DFT results

GGA-PBEsol run on substitutional Cl at the Ir site of the Σ5 (310)[001] symmetric tilt grain boundary in CsCl-type IrAl, one segregated atom for every 0.85 nm² of boundary (remark: not checked against measurements) finished: ΔE_seg for the lowest-energy segregation site, bulk IrAl substitutional reference (negative = attractive) = -1.98 eV
r2SCAN+rVV10 run on Mo(110) slab with a p(2×1) array of O adatoms in threefold-coordinated hollows (½ monolayer), O atom (bonded to H and C, and to 2 Mo of the surface) of intact adsorbed BuOH, at a coverage of 0.89/nm² finished: bond length d(O-H) = 0.97 Å, bond length d(O-C) = 1.48 Å, minimum adsorbate–substrate bond length d(O–Mo) = 2.36 Å, longest O–Mo bond length to the surface = 2.47 Å, height relative to the topmost heavy atom of the surface before adsorption = 0.9 Å
transition-state theory on ωB97M-V//r2SCAN+rVV10 run on methylated amorphous SiO₂ with 2.8 Si-CH₃/nm² and 1.4 OH/nm² (model of SiOCH), reaction O-[C4H12NSi]* + Ta(NMe2)5 → O-Ta(NMe2)4* + [C4H12NSi]NMe2 (Ta(NMe2)5 = pentakis(dimethylamido)tantalum) at a full inhibitor layer of bis(dimethylamino)dimethylsilane (bound by SiMe2(NMe2)2 + H* → SiC4H12N* + C2H7N; 0.7 per nm²), 1.45 nm² supercell, gas pressure 10 Pa (remark: not checked against measurements; a higher saddle may lie on the way; from a constrained structure, not a true saddle; one patch of a glass that a learned potential made; the slab may have a lower form; with estimated vibrations) finished: log10 of the site-normalised net rate (s⁻¹) at 150 °C, parallel reactions not considered = -28.5, log10 of the site-normalised net rate (s⁻¹) at 250 °C, parallel reactions not considered = -23.5, log10 of the site-normalised net rate (s⁻¹) at 350 °C, parallel reactions not considered = -20.0
CCSD(T)//ωB97X-D3(BJ) run on the gas-phase dissociation CHCl → CCl + H (remark: not checked against measurements; a ground state's spin is unsure; spin-contaminated) finished: bond dissociation energy (BDE) at 0 K = 3.30 eV
r2SCAN+rVV10 on r2SCAN geometries run on Al [Fm-3m], cleavage through a sheet of Y on Al sites in the (111) plane, 3.63 Y per nm² or 1 per 4 primitive cells of the plane, neutral cell, cut between atomic planes 2.30 Å apart (remark: not checked against measurements) finished: relaxed work of separation W_sep (both surfaces combined) = 1.936 J m⁻²
HSE06 on r2SCAN geometries run on low-density a-InGaZnO₄ (ρ = 5.53 g/cm³), Ga atom (bonded to 4 O; 3.92 Å from the defect) at an O vacancy holding one H (charge -1; as H on metal; the missing O was bonded to 1 In, 1 Ga and 2 Zn; nearest metals Ga at 1.9 Å, Zn at 2.0 Å, In at 2.2 Å, Zn at 2.7 Å and Ga at 3.5 Å) (remark: such values missed their lab check; a learned potential made the glass; it may ionize in a larger cell; metals trap two of the electrons, and in HSE06 such forms are almost never as stable as charge +1) finished: C_Q(⁷¹Ga) = 11.3 MHz
TASK run on BaAg₅ [P6/mmm, hexagonal] (remark: not checked against measurements) finished: ρλ along the a axis at constant λ = 24.0 ×10⁻¹⁶ Ω m², c-axis ρ₀λ figure of merit in the constant-mean-free-path approximation = 8.46 ×10⁻¹⁶ Ω m², ρλ averaged over directions at constant λ = 14.9 ×10⁻¹⁶ Ω m²
transition-state theory on optB88-vdW//r2SCAN+rVV10 run on clean Cu(111), reaction Ru(EtCp)2 → C14H17Ru* + H* (by C-H scission; Ru(EtCp)2 = bis(ethylcyclopentadienyl)ruthenium) at a full inhibitor layer of butylphosphonic acid (bound by BuPO3H2 → PC4H10O3* + ½ H2; 5.4 per nm²), 1.48 nm² supercell, gas pressure 10 Pa (remark: not checked against measurements; a surface atom is drawn up, over an unknown barrier; from a constrained structure, not a true saddle; with estimated vibrations) finished: Arrhenius parameter Ea for the rate constant from the adsorbed state at 250 °C = 3.14 eV, log10 of the surface reaction rate constant relative to the adsorbed state, k in s⁻¹, T = 250 °C = -16.4, log10 of the reactive uptake coefficient at 250 °C = -27.9
RPBE run on substitutional gallium impurity at the Σ5 (310)[001] symmetric tilt grain boundary in face-centered cubic silver, GB coverage: 1 Ga/(0.27 nm²), loading: tension along the GB normal, T: 0 K, lateral lattice: fixed, bicrystal: 40 sites, min. width: 4.1 Å, GB spacing: 13 Å (remark: not checked against measurements; too small to tell from the scatter between runs) finished: relative difference in ideal tensile strength (segregated minus clean boundary) = 7.8 %
LDA run on Zn-doped wurtzite Al₀.₇₅Sc₀.₂₅N with 12.5% cation substitution and compensating N vacancies on 4.17% of N sites, relaxed lattice parameters and positions (zero stress), one Al₃₀Sc₁₂Zn₆N₄₆ SQS, no configurational averaging (remark: the same calculation in r2SCAN+rVV10 missed its lab check) finished: optical dielectric constant normal to the c-axis = 5.54, extraordinary component of the high-frequency dielectric tensor, E ∥ c = 5.91
r2SCAN-D4//ωB97X-D3(BJ) run on gas-phase dissociative ionization e⁻ + Sn(tBu)(NMe2) → Sn(NMe2)⁺ + tBu + 2 e⁻ (remark: not checked against measurements) finished: thermochemical threshold at 0 K = 8.03 eV
r2SCAN+rVV10 run on m-ZrO₂ (001) slab in vacuum (P21/c, 6 cation layers), 27 Å² surface cell, 2 HCl added to each of the top and bottom faces (remark: not checked against measurements; sensitive to the arrangement of H; the k-mesh can miss a band edge) finished: ionization energy averaged over both surfaces = 8.16 eV, electron affinity averaged over both surfaces = 4.72 eV, calculated band-gap energy (counting any surface states) = 3.44 eV
RPBE ΔSCF on r2SCAN+rVV10 geometries run on bare C54-TiSi2(001), O atom (bonded to C and Al, and to Ti of the surface) of intact adsorbed AlMe2(OiPr), coverage 0.64 per nm² (remark: its lab check passed, but had no case like this; the thin slab distorts; the surface is metastable, as it has a lower form; a bond of the surface opens) finished: oxygen 1s electron binding energy below the Fermi level after calibration against a single experimental peak = 531.77 eV
RPBE on r2SCAN+rVV10 geometries run on lone Mg atom on a substrate-free pristine GaSe single layer (remark: not checked against measurements) finished: through-plane migration barrier across the sheet from the deepest site = 1.72 eV
r2SCAN+rVV10 run on amorphous Al2O3 with 7.2 OH per nm², reaction C6H6N* + H2O → aniline + OH* at a full inhibitor layer of aniline (bound by aniline + OH* → C6H6N* + H2O; 4.5 per nm²), 1.11 nm² cell (remark: one patch of a glass that a learned potential made; the slab has a lower form) finished: product-state length of the newly formed O–Al bond = 1.72 Å
HSE06-D3//r2SCAN+rVV10 run on amorphous HfO₂ bearing 6.7 OH per nm², with adsorbed PH₃, associative (non-dissociative) adsorption at 0.84 nm⁻² (remark: not checked against measurements; one small patch, and a learned potential made the glass) finished: adsorption energy, defined as E(adsorbate/surface) − E(surface) − E(free adsorbate) = -0.70 eV